First-principles data

When an O atom (of a hydroxyl; neighbours Zn at 2.03 Å (which has 4 O), Zn at 2.07 Å (4 O), In at 2.33 Å (6 O); H at 0.965 Å; 0.97 Å from the defect) at interstitial H (charge +1; as a hydroxyl; nearest metals Zn at 2.6 Å, Zn at 2.6 Å, Zn at 2.7 Å, In at 2.9 Å and Ga at 3.1 Å) in a-InGaZnO4 cooled at a rate of 270 × 10¹² K/s is calculated with HSE06 ΔSCF on r2SCAN geometries (remark: a learned potential made the glass; without the cell's charged background, about 0.2 eV higher per unit of positive charge), the O 1s BE shift vs. mean O BE of the defect-free film is 1.60 eV.